{"compound": "rutile-type TiO₂ with 1 Sn substituted for Ti per 16 formula units", "system": "stress-free", "method": "HSE06 on r2SCAN+rVV10 geometries", "remark": "not checked against measurements", "total energy minus that of 0.937 rutile TiO₂ and 0.063 rutile SnO₂ combined [meV per formula unit]": 21.1}